{"formula": "one Zn atom on free-standing single-layer 1H-MoS2 with 3 vacant S columns around one ring", "xc": "r2SCAN+rVV10", "remark": "not checked against measurements; leaving the opening costs more", "barrier to pass through the sheet from where it lands [eV]": 1.67}
{"formula": "one platinum atom on an unsupported 1H-phase WSe2 monolayer with one selenium vacancy on the upper side", "xc": "rev-vdW-DF2 on r2SCAN+rVV10 geometries", "remark": "not checked against measurements", "barrier to pass through the sheet from where it lands (from above) [eV]": 4.97, "barrier to pass through the sheet from where it lands (from below) [eV]": 1.66}
{"formula": "one Cd atom on a perfect, vacancy-free 1H-WSe2 ML sheet (freestanding)", "xc": "RPBE on r2SCAN+rVV10 geometries", "remark": "not checked against measurements", "barrier to pass through the sheet from where it lands [eV]": 6.97}
{"formula": "one tungsten atom on an unsupported 1H-phase WSe2 monolayer with one selenium vacancy on the upper side", "xc": "HSE06+rVV10 on r2SCAN+rVV10 geometries", "remark": "not checked against measurements; from below, a trap on the path costs more to leave; assumes that the spin changes freely", "barrier to pass through the sheet from where it lands (from above) [eV]": 4.00, "barrier to pass through the sheet from where it lands (from below) [eV]": 0.38}
{"formula": "one Ir atom on suspended single-layer h-BN with a double vacancy", "xc": "HSE06+rVV10 on r2SCAN+rVV10 geometries", "remark": "not checked against measurements; leaving the opening costs more", "barrier to pass through the sheet from where it lands [eV]": 0.58}
{"formula": "one Ta atom on a free-standing h-BN sheet, one layer thick, with a 21.8° grain boundary built from 5-7 dislocation cores with N-N bonds", "xc": "r2SCAN+rVV10", "remark": "not checked against measurements; a trap on the path costs more to leave; from below, a trap on the path costs more to leave", "barrier to pass through the sheet from where it lands (from above) [eV]": 0.95, "barrier to pass through the sheet from where it lands (from below) [eV]": 1.14}
{"formula": "Pb adatom on free-standing 1H-MoS2 monolayer with a θ = 21.8° 5-7 tilt GB featuring S-S bonds", "xc": "HSE06+rVV10 on r2SCAN+rVV10 geometries", "remark": "not checked against measurements", "barrier to pass through the sheet from where it lands [eV]": 2.59}
{"formula": "one Cu atom on free-standing monolayer 1H-MoSe2 with one Mo vacancy", "xc": "rev-vdW-DF2 on r2SCAN+rVV10 geometries", "remark": "not checked against measurements; leaving the opening costs more", "barrier to pass through the sheet from where it lands [eV]": 0.07, "barrier to pass through the sheet from its deepest site [eV]": 0.08}
{"formula": "lone titanium adatom on suspended monolayer graphene with a single C vacancy whose 3 bordering atoms are all nitrogen substitutionals", "xc": "HSE06+rVV10 on r2SCAN+rVV10 geometries", "remark": "not checked against measurements; leaving the opening costs more", "barrier to pass through the sheet from where it lands [eV]": 2.43}
{"formula": "one nickel atom on an unsupported 1H-WSe2 monolayer with a pair of selenium vacancies stacked directly above one another in the two faces", "xc": "HSE06+rVV10 on r2SCAN+rVV10 geometries", "remark": "not checked against measurements", "barrier to pass through the sheet from where it lands [eV]": 2.23}
{"formula": "single Sn atom on freestanding monolayer 1H-MoS2 with an O_S substitutional defect in the upper face", "xc": "HSE06+rVV10 on r2SCAN+rVV10 geometries", "remark": "not checked against measurements; assumes that the spin changes freely", "barrier to pass through the sheet from where it lands (from above) [eV]": 5.30, "barrier to pass through the sheet from where it lands (from below) [eV]": 5.11}
{"formula": "single P atom on a pristine freestanding h-BN monolayer", "xc": "r2SCAN+rVV10", "remark": "r2SCAN+rVV10 missed the one such barrier measured; bonds of the sheet break open; the guest pulls one of the sheet's atoms from its place; the atom probably desorbs more easily than it passes; assumes that the spin changes freely", "barrier to pass through the sheet from where it lands [eV]": 5.90}
{"formula": "Au (single atom) / free-standing pristine 1L 1T-ZrS2", "xc": "RPBE on r2SCAN+rVV10 geometries", "remark": "not checked against measurements", "barrier to pass through the sheet from where it lands [eV]": 2.16}
{"formula": "one Pd atom on free-standing monolayer 1T-SnS2 with two S vacancies, one in each face and as close as they can be", "xc": "r2SCAN+rVV10", "remark": "not checked against measurements", "barrier to pass through the sheet from where it lands [eV]": 1.56}
{"formula": "one Pt atom on defect-free freestanding single-layer InSe", "xc": "r2SCAN+rVV10", "remark": "not checked against measurements; a trap on the path costs more to leave", "barrier to pass through the sheet from where it lands [eV]": 0.69}
{"formula": "one Rh atom on free-standing monolayer 1H-MoS2 with two neighbouring S vacancies in the upper face", "xc": "HSE06+rVV10 on r2SCAN+rVV10 geometries", "remark": "not checked against measurements", "barrier to pass through the sheet from where it lands (from above) [eV]": 3.41, "barrier to pass through the sheet from where it lands (from below) [eV]": 1.73}